DFT results

| crystal | space group | functional | result |
|---|---|---|---|
| Sr2Pb2CuFeO6 | Pnc2 | r2SCAN+U | K0 84 GPa |
| K3Pu3SnSe8 | R-3m, #166 | r2SCAN+rVV10 | heat of formation -1.5 eV per atom |
| HfTiRh2 | Cmcm, #63 | r2SCAN | Hf 5d orbital occupancy per atom 2.9; barycentre of the filled part of the Hf 5d band referenced to the Fermi energy -3.05 eV; Ti 3d orbital occupancy per atom 2.7; barycentre of the filled part of the Ti 3d band referenced to the Fermi energy -2.39 eV; Rh 4d orbital occupancy per atom 8.3; barycentre of the filled part of the Rh 4d band referenced to the Fermi energy -3.27 eV |
| GdICl2 | C2/m, #12 | r2SCAN+rVV10 | cell volume per atom 35 Å^3/atom |